DFT results

Compound & Space group & System & measured & Theory & Cell length a [Å] & Volumetric mass density [g/cm³] & Average nearest-neighbor distance ⟨dNN⟩ [Å] & Minimum first-shell distance around Si [Å] & Maximum first-shell bond length around silicon [Å] & (111) out-of-plane strain [%] \\
\hline
B20 manganese monosilicide & P213 & ε_biax = +1% in the (111) plane & unstrained MnSi (B20 (FeSi type), P213): a = 4.548 Å; unstrained MnSi (P213): density 5.9 g/cm³ (given as specific gravity) & DFT-PBE & 4.540 & 5.895 & 2.289 & 2.271 & 2.829 & -0.560 \\